TiGaSi (space group Cmcm), under an applied pressure of 12 GPa by PET-OMat-S (machine-learned potential) (remark: without LO-TO splitting) -> highest zone-center phonon frequency 439 cm⁻¹